- MgBiS$_{2}$Br (space group C2/m, no. 12): r2SCAN meta-GGA mean electronic relative permittivity 6.339, long-wavelength refractive index (mean over directions) 2.518
- Na2ZnSiTe4 (space group I-4): r²SCAN+D4 mean electronic relative permittivity 5.859, long-wavelength refractive index (mean over directions) 2.420
- BaSr$_{3}$H$_{4}$As$_{4}$ (space group Imm2, no. 44): DFT (PBEsol) (remark: doubtful) mean electronic relative permittivity 6.989, long-wavelength refractive index (mean over directions) 2.644
- Rb2TeBr5Cl (space group I4): r²SCAN+D3(BJ)-ATM mean electronic relative permittivity 3.641, long-wavelength refractive index (mean over directions) 1.908, birefringence (extraordinary less ordinary index) -0.064
- Ra3Sr3S5O (space group Cm): DFT (PBEsol) mean electronic relative permittivity 4.925, long-wavelength refractive index (mean over directions) 2.219
- LuNbS4 (space group P2/c): DFT (PBEsol) (remark: doubtful) mean electronic relative permittivity 13.42, long-wavelength refractive index (mean over directions) 3.663
- rhombohedral KNbO3 (space group R3m), -2% biaxial strain in the (0001) plane: DFT-LDA mean electronic relative permittivity 5.500, long-wavelength refractive index (mean over directions) 2.345, birefringence (extraordinary less ordinary index) -0.063; vs experiment: unstrained KNbO3 (Amm2): electronic permittivity = 4.69, refractive index = 2.33 (at 633 nm); unstrained KNbO3 (orthorhombic, Amm2): size of the birefringence = 0.1789 (single crystal, at 532 nm)
- BaSrScSbO6 (space group Cm): r2SCAN meta-GGA mean electronic relative permittivity 4.044, long-wavelength refractive index (mean over directions) 2.011
- NbSbP2O10 (space group P4mm, No. 99), +1.6% isotropic strain within the (001) plane: DFT (PBEsol) (remark: doubtful) mean electronic relative permittivity 4.182, long-wavelength refractive index (mean over directions) 2.045
- Hg$_{3}$Zn$_{4}$S$_{7}$ (space group I-4m2, no. 119): DFT (PBEsol) (remark: doubtful) mean electronic relative permittivity 8.013, long-wavelength refractive index (mean over directions) 2.831
- Al3InN4 (space group P-43m): r²SCAN+D4 mean electronic relative permittivity 4.863, long-wavelength refractive index (mean over directions) 2.205, birefringence (extraordinary less ordinary index) 0.000
- Ba$_{2}$Mg$_{2}$TeSe$_{3}$ (space group Pm, no. 6): r2SCAN meta-GGA mean electronic relative permittivity 5.949, long-wavelength refractive index (mean over directions) 2.439
- CsK$_{2}$Au$_{3}$Bi$_{2}$ (space group R-3m, no. 166), lattice fixed to that of CsRb$_{2}$Au$_{3}$Bi$_{2}$: DFT (PBEsol) (remark: doubtful) mean electronic relative permittivity 11.18, long-wavelength refractive index (mean over directions) 3.343
- Zn2Ga3AlO8 (space group R-3m): r²SCAN+D4 mean electronic relative permittivity 3.689, long-wavelength refractive index (mean over directions) 1.921, birefringence (extraordinary less ordinary index) -0.021
- Li2LaRhO4 (space group P2/m): DFT (PBEsol) (remark: doubtful) mean electronic relative permittivity 6.237, long-wavelength refractive index (mean over directions) 2.497
- KAsF4 (space group C2), +1.5% biaxial strain in the (001) plane: DFT-LDA mean electronic relative permittivity 2.216, long-wavelength refractive index (mean over directions) 1.489